Computed values

| compound | space group | system | functional | remark | result |
|---|---|---|---|---|---|
| hexagonal SiC (4H, P6₃mc) with 1.0×10²¹ B atoms/cm³ occupying 2.08% of the C positions | - | charge-neutral periodic doping, quasicubic site bonded to 4 silicon atoms, cell fixed to the undoped r2SCAN lattice, dopant site symmetry 3m, no spin-orbit interaction | TASK on r2SCAN geometries | not checked against measurements; another form is close in energy, and other methods may prefer it; the mass is rough, as the band is strongly mixed | carrier group velocity at the Fermi surface divided by that of the pristine host band, corrected for the array's zone folding 0.76 |
| Si(110) under nitrided SiO2 | - | Si dangling bond (backed by three Si, a centre of the Pb family) near the interface, 1.0 Å deep in Si, measured from interface 2 | TASK | one site in one model; one charge is only metastable; the same calculation in HSE06 failed its lab check | E(+1/0) − E_V, with E_V of Si -0.23 eV |
| O-site N dopant in a-InGaZnO4 (270 K/ps quench) | - | O site, pre-defect nearest-neighbor distances 1.87 Å (Ga), 1.92 Å (Ga), 2.18 Å (In), 2.22 Å (Zn) | r2SCAN meta-GGA | a learned potential made the glass; not checked against measurements, and a related check on crystals missed; the RPA puts such levels lower in energy; one site in one model; may include the glass's own relaxation | (-/+) charge transition level below the CBM 0.73 eV |
| reaction Ir(MeCp)(cod)(g) + 75/2 O3(g) → Ir(s) + 14 CO2(g) + 75/2 O2(g) + 19/2 H2O(g) | - | cod: 1,5-cyclooctadiene | ωB97M-V with measured sublimation enthalpies | this method missed its lab check | ΔH_rxn(298 K) -151.94 eV |
| amorphous multicomponent oxide with In, Ga and Zn cations in a mole ratio of 1:1:2 | - | Ga atom (bonded to 4 O; 3.75 Å from the defect) at interstitial H (charge -1; as H on metal; nearest metals Zn at 1.7 Å, In at 1.9 Å, Zn at 3.2 Å, Ga at 3.3 Å and Ga at 3.3 Å) | HSE06 on r2SCAN geometries | such values missed their lab check; a learned potential made the glass; usually not the lowest form at this charge | C_Q (e²qQ/h) of ⁷¹Ga 13.8 MHz |
| cristobalite-like germanium(IV) selenide | I-42d | Ti_Ge | r2SCAN+rVV10 with HSE06 band edges | a charge may not be stable; such peaks were too low in GaN; this method missed its lab check on levels | luminescence band maximum for radiative capture of a hole by the defect with charge -1 1.53 eV |
| indium zinc oxide (amorphous, 1 In per 3 Zn) | - | Zn atom (bonded to 4 O; 3.27 Å from the defect) at an O vacancy (charge 0; the missing O was bonded to 2 In and 2 Zn; nearest metals In at 1.4 Å, Zn at 2.1 Å, In at 2.7 Å, Zn at 3.2 Å and Zn at 3.3 Å) | HSE06 on r2SCAN geometries | such values missed their lab check; a learned potential made the glass; includes a lasting rearrangement of the glass | ⁶⁷Zn quadrupole coupling C_Q (eQV_zz/h) -27.0 MHz |
| rutile magnesium difluoride | - | Al_i | G0W0 from r2SCAN + r2SCAN relaxation energies | a lower state may be missing; an unsure finite-size correction; the host's gap may be too narrow; not converged with the cell's size; not checked against measurements | (+/3+) charge transition level above the VBM 8.58 eV |
| amorphous SiO2 with 4.1×10¹⁴ OH/cm² | - | reaction O-[C5H13O2Si]* + Hf(OtBu)4 → O-Hf(OtBu)3* + [C5H13O2Si]OtBu (Hf(OtBu)4 = tetrakis(tert-butoxo)hafnium) at a full inhibitor layer of trimethoxy(propyl)silane (bound by Si(nPr)(OMe)3 + H* → SiC5H13O2* + CH4O; 2.8 per nm²), less one molecule per cell,, 1.45 nm² supercell | rev-vdW-DF2//r2SCAN+rVV10 | not checked against measurements; an unconfirmed saddle; crowded by its periodic images; one patch of a glass that a learned potential made; the slab has a lower form | E_a from the adsorbed state 2.59 eV |
| Cl-terminated Ge(001)-(2×1) | - | reaction H(g) + Cl* → HCl(g) (abstraction by a radical) at a surface Ge atom, 2.56 nm² surface cell | r2SCAN+rVV10 | this method missed its lab check on barriers | activation barrier from the adsorbed state 0.08 eV; transition state energy with respect to the isolated reactants 0.00 eV; reverse barrier from the adsorbed products 1.17 eV; E_a,overall incl. desorption (largest energy increase from any state to a later one) 0.24 eV |
| clean Ge(001)-2×1 at an in-plane strain of −3.0% | - | neutral Si atom on Ge's site, 1.20 nm² surface cell | HSE06-D3(BJ)//r2SCAN+rVV10 | r2SCAN+rVV10 missed its lab check | E_seg, 9th → 1st (outermost) layer (negative if favorable) 0.28 eV; E(layer 2) − E(layer 9) 0.06 eV; ΔE_seg (L9 → L3, trough site between dimer rows), <0 favourable 0.04 eV; E_seg(9→3), site below a dimer row, negative = favourable -0.02 eV; E(layer 4, between dimer rows) − E(layer 9) 0.04 eV; E(layer 4, under a dimer row) − E(layer 9) -0.03 eV |
| cubic diindium trioxide | - | Ga_In-V_In, charge 0, spin 1/2, on the In site with 6 O at a mean 2.19 Å and the In site with 6 O at a mean 2.19 Å, about C1 symmetry, nucleus: O with 4 In at 2.17 to 2.23 Å, 3.6 Å from the atom with the most spin | r2SCAN on HSE06 geometries | - | e²qQ/h for ¹⁷O -1.13 MHz; net unpaired spin inside the atomic Voronoi polyhedron 0.022 electrons |